4H-SiC, substitutional beryllium on the carbon site (BeC), k-type C site, M = 0 μB (q = +2), M = 1 μB (q = +1), metastable structure at q = +1; HSE06 + one-dimensional multiphonon theory (remark: it has rearranged away from the named sites; one charge is never the lowest (negative U); such values missed their lab check badly, and real capture can be far faster); direct multiphonon capture cross-section at 300 K (hole capture at charge +1) 1.4e-21 cm²; direct multiphonon capture cross-section at 150 K (hole capture at charge +1) 8.5e-23 cm²; direct multiphonon capture cross-section at 450 K (hole capture at charge +1) 9.9e-21 cm²; direct multiphonon capture coefficient at 300 K (hole capture at charge +1) 1.3e-14 cm³/s; activation energy of the capture cross-section near 300 K (hole capture at charge +1) 0.12 eV